bixbyite In2O3 in Ia-3, Zn on In's site, charge -1, on the In site with 6 O at 2.18 Å, atom: In with 6 O at 2.14 to 2.24 Å, 3.3 Å from the defect | r2SCAN | ground-state partial charge on indium from Bader analysis 1.93 e | In Bader charge variation ΔQ with respect to the perfect lattice -0.01 e
cubic GaP in F$\bar{4}$3m, In substituting for Ga at the (110) antiphase boundary, after shear displacement parallel to the boundary plane, starting from the ideal structure, defect charge q = 0 | r²SCAN (VASP) | net atomic charge of In from Bader analysis, site nearest the fault plane 0.7 e | minimum In–P separation for the site nearest the fault plane 2.501 Å | In off-site displacement (site nearest the fault plane) 0.03 Å | net atomic charge of In from Bader analysis, far from the fault 0.9 e | d$_{min}$(In–P) far from the fault 2.500 Å | off-center displacement of In far from the fault 0.00 Å
In atom dissolved interstitially in amorphous Si$_{3}$N$_{4}$, q = +3, ensemble mean over amorphous models, lowest-energy site in each | r2SCAN (remark: a learned potential made the glass; the guest binds to a flaw of the glass in some cells) | net atomic charge of In from Bader analysis 1.70 e | N↑ − N↓ 0 μ_B
wurtzite ZnO in P6$_{3}$mc, In$_{Zn}$–Vac$_{O}$ pair, charge +1, atom: In with 3 O at 2.13 to 2.15 Å, part of the defect | r2SCAN (remark: the vacancy's electrons may be shared out unevenly) | ground-state partial charge on indium from Bader analysis 1.07 e